When LaPdAg2In4 (R-3m) is calculated with DFT (PBEsol), the min. optical phonon freq. at Γ (imag. as negative) is 45.40 cm⁻¹.

When CoNiCu (P4/nmm) is calculated with EAM (force field), the min. optical phonon freq. at Γ (imag. as negative) is 97.81 cm⁻¹.